Simulation summary

We ran r²SCAN on an O atom (bonded to 3 Ga; 2.11 Å from the defect) at an O vacancy holding one H (charge +1; as H on metal; the missing O was bonded to 1 In and 2 Ga; nearest metals Ga at 1.8 Å, Ga at 1.9 Å, In at 2.1 Å, Ga at 3.0 Å and Ga at 3.3 Å) in amorphous ternary oxide containing indium and gallium in a mole ratio of 1 to 2 (remark: not checked against measurements; a learned potential made the glass; without the cell's charged background, about 0.2 eV higher per unit of positive charge; with the core hole its sign may differ) and found that its initial-state O 1s binding-energy shift (relative to its element's mean in the defect-free film) is -0.02 eV and its initial-state O 1s binding-energy shift (relative to the same atom without the defect) is 0.59 eV.